Task: estimate the GLLB-SC result for TiO2 (titanium dioxide) (P63/mmc, #194).
Answer: calculated Eg 5.76 eV
In the lab, TiO2 (phase not stated) shows a band gap of 3.2 eV (bulk).